Computed values

Q: What does DFT (r2SCAN) give for one H atom captured by the Ta monovacancy in tantalum nitride (Ta<sub>4</sub>N<sub>5</sub>) in I4/m (H coordinated by 1 N)?
A: The nearest H–N separation is 1.04 Å, the distance from H to the nearest occupied ideal N lattice site is 1.01 Å and the d(H–nearest vacant Ta site) is 1.5 Å.